DFT results

| Formula | Symmetry | Theory | Result |
|---|---|---|---|
| Sr3PbO4 | Fmm2 | HSE06 hybrid DFT | calculated band gap including spin-orbit coupling 2.82 eV; ΔE vs. competing phases 19 meV atom⁻¹ |
| PtGe15O32 | C2, #5 | r2SCANh | calculated band gap including spin-orbit coupling 3.31 eV; theoretical density 6.81 g/cm^3; ΔE vs. competing phases 40 meV atom⁻¹ |
| V16InMg30CuO72 | P3, #143 | HSE06 hybrid DFT | calculated band gap including spin-orbit coupling 1.84 eV |
| Y8AgIn7O24 (yttrium silver indium oxide) | P-1, #2 | r2SCANh | calculated band gap including spin-orbit coupling 1.57 eV; theoretical density 6.44 g/cm^3; ΔE vs. competing phases 88 meV atom⁻¹ |
| Ge7SiO16 | P2, #3 | HSE06 hybrid DFT | calculated band gap including spin-orbit coupling 5.63 eV |
| Mg8CdMo15O32 (magnesium cadmium molybdenum oxide) | Cm, #8 | r2SCAN+U | calculated band gap including spin-orbit coupling 1.12 eV |
| TiGd15Si8O40 | P1, #1 | HSE06 hybrid DFT | calculated band gap including spin-orbit coupling 3.11 eV |
| Be7Zn7AgTlS16 | Cm, #8 | r2SCANh | calculated band gap including spin-orbit coupling 1.77 eV; ΔE vs. competing phases 76 meV atom⁻¹ |
| ZnMg2Te3O12 | P-31m, #162 | HSE06 hybrid DFT | calculated band gap including spin-orbit coupling 3.42 eV; theoretical density 5.54 g/cm^3; ΔE vs. competing phases 66 meV atom⁻¹ |
| CaFeMoSb2(PO4)6 | R3 | r2SCAN+U | calculated band gap including spin-orbit coupling 1.23 eV |
| AgY4Na3Se4S4 | C2/m, #12 | HSE06 hybrid DFT | calculated band gap including spin-orbit coupling 2.55 eV |
| AuRe8Te8Se8Cl31 | P1 | HSE06+D3 | calculated band gap including spin-orbit coupling 2.63 eV; theoretical density 5.01 g/cm^3; ΔE vs. competing phases 19 meV atom⁻¹ |